α-zinc orthovanadate, hafnium incorporated on the vanadium sublattice, 1 in 4 by optB86b-vdW+U (remark: doubtful) => total magnetic moment per cell 0.934 μ_B
monoclinic Sc₂GaAlN₄ [Cm], silicon incorporated on the aluminum sublattice, 1 in 4 by DFT (PBEsol) (remark: doubtful: the moment doesn't fit the electron count, so bands are partly filled on this k-mesh) => total magnetic moment per cell 0.662 μ_B, max. atomic spin moment m_s 0.059 μ_B
SrBi2O6 [P-31m], Ti substituting for Bi, 1 in 6 by DFT (r2SCAN) => total magnetic moment per cell 1 μ_B, max. atomic spin moment m_s 0.159 μ_B
Nb2Mo2O11 [R-3m], Ta substituting for Mo, 1 in 4 by r²SCAN+D3(BJ)-ATM => total magnetic moment per cell 1 μ_B, max. atomic spin moment m_s 0.455 μ_B
BaVSnF6 [P1], neutral Ba interstitial, 27-atom cell by DFT (r2SCAN) => total magnetic moment per cell 7 μ_B, max. atomic spin moment m_s 2.464 μ_B
Ca3BPO3 [P63/mmc], Se substituting for P, 1 in 6 by BEEF-vdW (remark: doubtful: the moment doesn't fit the electron count, so bands are partly filled on this k-mesh) => total magnetic moment per cell 0.890 μ_B, max. atomic spin moment m_s 0.035 μ_B
ReSSe [I-4m2], N substituting for S, 1 in 8 by DFT (r2SCAN) (remark: doubtful) => total magnetic moment per cell 0.332 μ_B, max. atomic spin moment m_s 0.051 μ_B
ilmenite-type sodium manganese trichloride, neutral sodium vacancy, 30-atom cell by AM05 => total magnetic moment per cell 29 μ_B, max. atomic spin moment m_s 4.497 μ_B